DFT results

Compound & Symmetry & System & Functional & In-As bond length (most elongated bond of this type) under a tensile strain of 0% [Å] & In-As bond length (most elongated bond of this type) under a tensile strain of 1% [Å] & In-As bond length (most elongated bond of this type) under a tensile strain of 2.5% [Å] & In-As bond length (most elongated bond of this type) under a tensile strain of 5% [Å] & In-As bond length (most elongated bond of this type) under a tensile strain of 7.5% [Å] & In-As bond length (most elongated bond of this type) under a tensile strain of 10% [Å] \\
\hline
InAs & F-43m & in tension along [221], other stresses relaxed & r²SCAN & 2.646 & 2.656 & 2.674 & 2.705 & 2.742 & 2.782 \\